First-principles data

Formula, Symmetry, Method, Largest spin moment on one atom [μB]
SrNi₂Mn₂O₈, "R3̄, No. 148", r²SCAN, 1.630
Cr₆Fe₁₁C₅, "C2/m, No. 12", PBE, 1.510